First-principles data

Pca2_1 Hf₀.₅Zr₀.₅O₂:(Al,Gd) with 6.25% Al and 6.25% Gd on the cation sublattice and 3.12% charge-compensating V_O on the O sublattice, stress-free, one quasi-random Hf14Zr14Al2Gd2O62 cell, single domain, axis 1 the long one and 3 along the polarization as counted from fluorite
functional: DFT (r2SCAN)
remark: not checked against measurements
piezoelectric modulus e31: -0.05 C/m²
piezoelectric modulus e32: -1.61 C/m²
piezoelectric modulus e15: -0.19 C/m²
piezoelectric modulus e24: 1.33 C/m²

freestanding (010)-oriented Hf₀.₅Zr₀.₅O₂ thin film 6 cation layers thick, cut from the ferroelectric orthorhombic Pca2_1 phase, polar axis c, Hf and Zr in alternate planes, bare
functional: LDA on r2SCAN+rVV10 geometries
remark: not checked against measurements
surface energy γ (mean of both faces): 2.0 J/m^2
energy with respect to the bulk monoclinic (P21/c) phase: 602.7 meV per cation
ΔE_bulk of the parent phase relative to the m-phase (P21/c): 43.3 meV per cation
absolute value of the vacuum-level discontinuity across the film: 0.00 eV